formula  space group  case  method  remark  result
Zn<sub>2</sub>CuMgSe<sub>4</sub>  I-42m  (100) facet, 5.6-Å-thick slab  r²SCAN  -  mean density of states in a window of roughly ±0.2 eV centred on E<sub>F</sub> 0.391 states/eV per atom
NiGe2  Fm-3m  -  PBEsol  -  formation energy -0.24 eV atom⁻¹
CuZrSi  Pnma  (001) facet, 10.8-Å-thick slab  HSE06  doubtful: it includes the strain energy of another functional's geometry  surface energy γ 2.41 J m-2
NbTi<sub>3</sub>C<sub>2</sub>N<sub>2</sub>  Pm  -  OFR2  -  mean density of states in a window of roughly ±0.4 eV centred on E<sub>F</sub> 0.361 states/eV per atom
Zn<sub>9</sub>Au<sub>2</sub>Ca<sub>3</sub>  C2/m  -  HISS  -  mean density of states in a window of roughly ±0.4 eV centred on E<sub>F</sub> 0.309 states/eV per atom
hexagonal Ta<sub>2</sub>N  P-31m  Ba<sub>Ta</sub> center, sublattice concentration 1/18  PET-MAD-S 1.6 (machine-learned potential)  -  ΔE<sub>sub</sub> 5.68 eV
Y<sub>4</sub>CNSe<sub>2</sub>  P2/m  neutral V<sub>N</sub> center, 32-atom host supercell  PBEsol  -  mean density of states in a window of roughly ±0.4 eV centred on E<sub>F</sub> 0.285 states/eV per atom
BiNiSe  P2<sub>1</sub>3  (001) facet, 6.1-Å-thick slab  PBEsol+DMFT  -  calculated band-gap energy 0.00 eV
CuCsSe  Cmcm  (100) facet, 5.4-Å-thick slab  HISS+SOC  -  calculated band-gap energy 2.56 eV
Pt<sub>9</sub>CrSc<sub>2</sub>  P4/mmm  Ta<sub>Sc</sub> center, sublattice concentration 1/4  r²SCAN  -  lattice parameter a 3.950 angstrom; c 11.87 angstrom; avg. dopant–NN distance (12 neighbors) 2.781 angstrom; volume change per atom -0.129 %
SrBa  -  (10-10)-oriented slab, thickness t ≈ 11 Å  HSEsol  -  calculated band-gap energy 0.00 eV
rock-salt SnSe  Fm-3m  Ca substituting for Sn, 1 in 16  HSE06  -  calculated energy gap between occupied and unoccupied states 0.000 eV
W4B3  C2/m  (110) surface, 11.8 Å film  r2SCAN+SOC  -  surface energy γ 3.70 J m-2
In<sub>2</sub>PdCa  Cmcm  (001) facet, 7.7-Å-thick slab  r²SCAN  -  mean nearest-neighbour distance 2.782 angstrom; film thickness t from the outermost nuclear positions 6.760 angstrom; shortest interatomic distance 2.734 angstrom
NbHfCS  P-6m2  -  HSE06  doubtful: it includes the strain energy of another functional's geometry  formation energy -1.22 eV atom⁻¹
Al<sub>2</sub>ScCu<sub>3</sub>SiSe<sub>8</sub>  P-4  -  PET-OMat-S (machine-learned potential)  -  average volume per atom 23.5 Å3/atom
Mo<sub>2</sub>Hf<sub>2</sub>C<sub>3</sub>  C2/m  -  vdW-DF3-opt2  -  calculated band-gap energy 0.00 eV
Pd<sub>2</sub>Nb  -  (110)-oriented slab, thickness t ≈ 9 Å  HSE06  -  mean density of states in a window of roughly ±0.2 eV centred on E<sub>F</sub> 0.506 states/eV per atom
GaNiRh<sub>2</sub>Sc<sub>4</sub>  R-3m  Y<sub>Sc</sub> center (next to 1 Ga, 3 Ni, 4 Rh and 6 Sc), sublattice concentration 1/16  r²SCAN  -  mean density of states in a window of roughly ±0.4 eV centred on E<sub>F</sub> 0.562 states/eV per atom
WMnGa<sub>2</sub>O<sub>8</sub>  Cmmm  -  r2SCAN+rVV10  doubtful  directionally averaged hole effective mass (harmonic mean) 2.828 mₑ
Pt<sub>3</sub>Ti<sub>3</sub>GeSi<sub>2</sub>  Imm2  neutral V<sub>Ti</sub> center (site 1 of 2), 36 atoms per supercell, pure elements as reference  r²SCAN  -  formation energy E<sub>f</sub> 4.64 eV
VB<sub>3</sub>  R-3m  -  PBEsol  -  elastic tensor component C<sub>33</sub> 685.2 GPa; elastic tensor component C<sub>44</sub> 206.9 GPa; polycrystalline Poisson's ratio ν (Hill average) 0.175; isotropic aggregate V<sub>P</sub> 11.42 km s⁻¹; speed of sound (shear waves, polycrystal) 7.165 km s⁻¹; Debye temperature from elastic constants 1191 K
CuNi  Pnma  -  HSE06  -  calculated band-gap energy 0.00 eV
RbK2OsO4  I-4m2  (100) surface, 6.3 Å film  r²SCAN  -  electron affinity (EA) 2.76 eV